First-principles data

We ran DFT-PBEsol on SnCdSeTe (#166) (using the PbSnSeTe cell parameters) and found that its mean distance to the closest neighbouring atom is 3.056 Å and its average distance from the Cd site to its 6 nearest neighbors is 3.044 Å.
We ran DFT (r2SCAN) on AuTa (#63) (using the TaPt cell parameters) and found that its mean distance to the closest neighbouring atom is 2.702 Å and its average distance from the Au site to its 11 nearest neighbors is 2.810 Å.
When Al3P2Sb (#156) (-2.4% axial strain along [11-20] at fixed cross-section) is calculated with DFT (r2SCAN), the mean distance to the closest neighbouring atom is 2.400 Å, the shortest Sb–neighbor distance in the first coordination shell is 2.549 Å and the longest center-to-vertex distance in the Sb coordination polyhedron is 2.641 Å.
We ran DFT (r2SCAN) on IrTi (#63) (using the VIr cell parameters) and found that its mean distance to the closest neighbouring atom is 2.592 Å and its first-shell ⟨d⟩ at the Ti site is 2.670 Å.
When AgYSe2 (#10) (using the YAgS2 cell parameters) is calculated with DFT-PBEsol, the mean distance to the closest neighbouring atom is 2.578 Å and the average distance from the Se site to its 5 nearest neighbors is 2.689 Å.
We ran DFT (r2SCAN) on Pt5PdCo2 (#139) (+2.4% axial strain along [001] at fixed cross-section) and found that its mean distance to the closest neighbouring atom is 2.733 Å, its shortest Pt–neighbor distance in the first coordination shell is 2.733 Å and its longest center-to-vertex distance in the Pt coordination polyhedron is 2.767 Å.
When Sn3Cd3Se5Te (#156) (using the Cd3Zn3Se5Te cell parameters) is calculated with DFT (r2SCAN), the mean distance to the closest neighbouring atom is 2.669 Å and the average distance from the Sn site to its 4 nearest neighbors is 2.802 Å.
We ran DFT (r2SCAN) on cupric oxide (CuO) (#88) (using the AgO cell parameters) and found that its mean distance to the closest neighbouring atom is 1.933 Å and its first-shell ⟨d⟩ at the Cu site is 1.956 Å.
We ran DFT (r2SCAN) on orthorhombic barium titanate (+3% [010]/[001] shear strain) and found that its mean distance to the closest neighbouring atom is 2.061 Å, its shortest Ba–neighbor distance in the first coordination shell is 2.773 Å and its longest center-to-vertex distance in the Ba coordination polyhedron is 2.976 Å.
When AlNaSe2 (#5) (+2.4% axial strain along [010] at fixed cross-section) is calculated with DFT (r2SCAN), the mean distance to the closest neighbouring atom is 2.539 Å, the shortest Al–neighbor distance in the first coordination shell is 2.392 Å and the longest center-to-vertex distance in the Al coordination polyhedron is 2.404 Å.
When hafnium oxide (HfO2) (#137) (+2.4% biaxial (100) strain at constant perpendicular cell length) is calculated with DFT (r2SCAN), the mean distance to the closest neighbouring atom is 2.059 Å, the shortest O–neighbor distance in the first coordination shell is 2.052 Å and the longest center-to-vertex distance in the O coordination polyhedron is 2.075 Å.
When Mg4ZnCd3Hg4 (P-43m) (on the lattice of Mg4ZnCd3In4) is calculated with DFT (r2SCAN), the mean distance to the closest neighbouring atom is 2.780 Å and the average distance from the Hg site to its 10 nearest neighbors is 3.131 Å.
We ran DFT (r2SCAN) on GaRhFeZr (#216) (+1.5% biaxial (001) strain at constant perpendicular cell length) and found that its mean distance to the closest neighbouring atom is 2.691 Å, its shortest Zr–neighbor distance in the first coordination shell is 2.691 Å and its longest center-to-vertex distance in the Zr coordination polyhedron is 2.691 Å.
We ran DFT (r2SCAN) on Al2W3 (#127) (using the Ta3Al2 cell parameters) and found that its mean distance to the closest neighbouring atom is 2.612 Å and its first-shell ⟨d⟩ at the W site is 2.700 Å.
When SrIr3B2 (P6/mmm) (on the lattice of BaIr3B2) is calculated with DFT-PBEsol, the mean distance to the closest neighbouring atom is 2.333 Å and the average distance from the Sr site to its 20 nearest neighbors is 3.225 Å.
We ran hybrid DFT (HSE06) on K2NiF4-type dicalcium silicate (+1.5% [001]/[100] shear strain) and found that its mean distance to the closest neighbouring atom is 1.941 Å, its shortest Si–neighbor distance in the first coordination shell is 1.783 Å and its longest center-to-vertex distance in the Si coordination polyhedron is 1.801 Å.
When AlSc3N4 (#166) (+2% biaxial (0001) strain at constant perpendicular cell length) is calculated with DFT-PBEsol, the mean distance to the closest neighbouring atom is 2.204 Å, the shortest Sc–neighbor distance in the first coordination shell is 2.235 Å and the longest center-to-vertex distance in the Sc coordination polyhedron is 2.241 Å.
When glaserite-type V2YK3O8 (using the K3ScV2O8 cell parameters) is calculated with hybrid DFT (HSE06), the mean distance to the closest neighbouring atom is 1.927 Å and the average distance from the Y site to its 6 nearest neighbors is 2.213 Å.
We ran r2SCAN+D3(BJ) on In4TeSe2S (#8) (-4.5% biaxial (100) strain at constant perpendicular cell length) and found that its mean distance to the closest neighbouring atom is 2.585 Å, its shortest Se–neighbor distance in the first coordination shell is 2.591 Å and its longest center-to-vertex distance in the Se coordination polyhedron is 2.620 Å.
We ran DFT (r2SCAN) on MgZn6In (P-6m2) (on the lattice of MgCu6In) and found that its mean distance to the closest neighbouring atom is 2.601 Å and its average distance from the Zn site to its 12 nearest neighbors is 2.662 Å.
When In2Pt (#225) (+4.5% [110]/[001] shear strain) is calculated with DFT (r2SCAN), the mean distance to the closest neighbouring atom is 2.749 Å, the shortest Pt–neighbor distance in the first coordination shell is 2.749 Å and the longest center-to-vertex distance in the Pt coordination polyhedron is 2.803 Å.
We ran DFT (r2SCAN) on IrRhPt10 (C2/m) (+4.5% biaxial strain in the (001) plane, other dimensions held) and found that its mean distance to the closest neighbouring atom is 2.810 Å, its shortest Ir–neighbor distance in the first coordination shell is 2.799 Å and its longest center-to-vertex distance in the Ir coordination polyhedron is 2.891 Å.
When Sn3P4 (#215) (using the Ge3P4 cell parameters) is calculated with DFT (r2SCAN), the mean distance to the closest neighbouring atom is 2.461 Å and the average distance from the Sn site to its 4 nearest neighbors is 2.461 Å.
When RhAl3 (P63/mmc) (on the lattice of CoAl3) is calculated with DFT (r2SCAN), the mean distance to the closest neighbouring atom is 2.421 Å and the average distance from the Rh site to its 11 nearest neighbors is 2.570 Å.
We ran r2SCAN+rVV10 on V3Se2 (#139) (using the V3S2 cell parameters) and found that its mean distance to the closest neighbouring atom is 2.494 Å and its average distance from the Se site to its 5 nearest neighbors is 2.494 Å.
We ran DFT (r2SCAN) on CoZr2Si2 (#71) (using the Zr2PdSi2 cell parameters) and found that its mean distance to the closest neighbouring atom is 2.531 Å and its average distance from the Co site to its 4 nearest neighbors is 2.351 Å.
When PbCa4O5 (#87) is calculated with hybrid DFT (HSE06) (remark: doubtful: the cell's symmetry or starting geometry may have kept it from a lower structure), the mean distance to the closest neighbouring atom is 2.354 Å and the cell parameter along the c axis is 4.897 Å.
When In6P4SbAs (Cm) (+3% biaxial strain in the (010) plane, other dimensions held) is calculated with DFT (r2SCAN), the mean distance to the closest neighbouring atom is 2.637 Å, the shortest Sb–neighbor distance in the first coordination shell is 2.780 Å and the longest center-to-vertex distance in the Sb coordination polyhedron is 2.839 Å.
We ran DFT (r2SCAN) on GaCu2Ag (#123) (using the RhCu2Ga cell parameters) and found that its mean distance to the closest neighbouring atom is 2.544 Å and its average distance from the Ag site to its 12 nearest neighbors is 2.619 Å.
When NbP4 (C2/c) (on the lattice of MoP4) is calculated with DFT-PBEsol, the mean distance to the closest neighbouring atom is 2.223 Å and the average distance from the Nb site to its 6 nearest neighbors is 2.438 Å.
When rhombohedral lanthanum ferrite (+2.4% biaxial (0001) strain at constant perpendicular cell length) is calculated with DFT (r2SCAN), the mean distance to the closest neighbouring atom is 2.126 Å, the shortest Fe–neighbor distance in the first coordination shell is 2.052 Å and the longest center-to-vertex distance in the Fe coordination polyhedron is 2.052 Å.
When TiBaAs2 (#194) (using the BaHfAs2 cell parameters) is calculated with DFT (r2SCAN), the mean distance to the closest neighbouring atom is 2.861 Å and the average distance from the Ti site to its 6 nearest neighbors is 2.713 Å.